Computed values

Task: estimate the r²SCAN result for Mg3 O5 Ta1 in P1, no. 1.
Answer: computed Eg 1.58 eV

Q: What does r²SCAN give for Ni2 Th1 Zr5 in Amm2, no. 38?
A: The computed Eg is 0.00 eV.

Q: What does HSE06 give for tantalum borate in I4_1/a, no. 88?
A: The computed Eg is 4.76 eV.

Task: estimate the r²SCAN result for B8 Mo3 Ti1 in R3m, no. 160.
Answer: computed Eg 0.00 eV

Q: What does HSE06 give for Be1 Se3 Zn2 in Cc, no. 9?
A: The computed Eg is 3.23 eV.

Task: estimate the r²SCAN result for Ga2 O5 Zr1 in P2_1/c, no. 14.
Answer: computed Eg 4.04 eV

Task: estimate the DD-RSH-CAM result for aluminium phosphate in P3_2, no. 145.
Answer: computed Eg 10.53 eV
In experiments on AlPO4 (phase not stated), the optical gap is 8.1 eV.

Q: What does HSE06 with spin-orbit coupling give for Zr3Pt4Sb4 in Pc?
A: The computed Eg is 1.08 eV.